First-principles data

Within HSE06 on r²SCAN geometries, an O atom (bonded to 2 In and 1 Zn; 3.16 Å from the defect) at an O vacancy (charge +2; the missing O was bonded to 1 In and 2 Ga; nearest metals Ga at 1.9 Å, Ga at 2.2 Å, In at 2.7 Å, Ga at 3.2 Å and Zn at 3.5 Å) in InGaZnO₄ in a low-density amorphous state at 5.24 g/cm³ (remark: such values missed their lab check; a learned potential made the glass) is found to have a ¹⁷O NMR quadrupolar coupling parameter C_Q of 5.95 MHz.

Within LAK on r²SCAN geometries, an O atom (bonded to 2 In, 1 Ga and 1 Zn; 3.28 Å from the defect) at interstitial H (charge -1; as H on metal; nearest metals Zn at 1.7 Å, In at 1.9 Å, Zn at 3.2 Å, Ga at 3.3 Å and Ga at 3.3 Å) in amorphous In-Ga-Zn oxide (In:Ga:Zn = 1:1:2) (remark: such values missed their lab check; a learned potential made the glass; usually not the lowest form at this charge) is found to have a ¹⁷O NMR quadrupolar coupling parameter C_Q of -3.01 MHz.

Within HSE06 on r²SCAN geometries, an O atom (bonded to 1 In and 2 Ga; 2.82 Å from the defect) at an O vacancy (charge +2; the missing O was bonded to 2 In and 1 Ga; nearest metals Ga at 2.5 Å, In at 2.5 Å, In at 2.6 Å, Ga at 2.7 Å and In at 3.4 Å) in amorphous InGaO_x (In/Ga = 1/1) (remark: such values missed their lab check; a learned potential made the glass) is found to have a ¹⁷O NMR quadrupolar coupling parameter C_Q of 6.11 MHz.

An O atom (bonded to 2 In and 2 Ga at 2.00 to 2.25 Å) in amorphous InGaZnO_x (In/Ga/Zn molar ratio 1/2/1) (quenched structure 2, no defects) was studied in LAK on r²SCAN geometries (remark: such values missed their lab check; a learned potential made the glass), where its ¹⁷O NMR quadrupolar coupling parameter C_Q equals 3.09 MHz.

Within HSE06 on r²SCAN geometries, an O atom (bonded to 2 In and 2 Zn at 1.98 to 2.17 Å) in amorphous InGaZnO_x (In/Ga/Zn molar ratio 5/1/3) (quenched structure 2, no defects) (remark: such values missed their lab check; a learned potential made the glass) is found to have a ¹⁷O NMR quadrupolar coupling parameter C_Q of -0.81 MHz.

Within r2SCAN, an O atom (bonded to 3 In and 1 Zn; to 4 In and 1 Zn without the defect; 3.34 Å from the defect) at an O vacancy (charge +2; the missing O was bonded to 4 In; nearest metals In at 2.1 Å, In at 2.2 Å, In at 2.4 Å, In at 2.8 Å and In at 3.6 Å) in amorphous InZnO_x (In/Zn = 5/1) (remark: such values missed their lab check; a learned potential made the glass) is found to have a ¹⁷O NMR quadrupolar coupling parameter C_Q of -1.23 MHz and an asymmetry parameter η of the electric field gradient tensor of 0.84.

Within HSE06 on r²SCAN geometries, an O atom (bonded to 2 In and 1 Ga at 1.83 to 2.30 Å) in amorphous InGaZnO_x (In/Ga/Zn molar ratio 10/1/1) (quenched structure 3, no defects) (remark: such values missed their lab check; a learned potential made the glass) is found to have a ¹⁷O NMR quadrupolar coupling parameter C_Q of 4.77 MHz.

Within LAK on r²SCAN geometries, an O atom (bonded to 4 In; 3.24 Å from the defect) at an O vacancy (charge 0; the missing O was bonded to 1 In, 1 Ga and 1 Zn; nearest metals Ga at 1.5 Å, Zn at 1.7 Å, In at 2.4 Å, Zn at 3.2 Å and In at 3.7 Å) in amorphous In-Ga-Zn oxide (In:Ga:Zn = 5:1:6) (remark: such values missed their lab check; a learned potential made the glass) is found to have a ¹⁷O NMR quadrupolar coupling parameter C_Q of 3.32 MHz.